DFT results

[HSE06] β-Si₃N₄ (space group P6₃/m), Ta incorporated on the Si sublattice (Ta_Si): Ta–N nearest-neighbour bond length for charge -3 = 1.79 angstrom, Ta dopant offset from the lattice site at q = -3 = 0.80 angstrom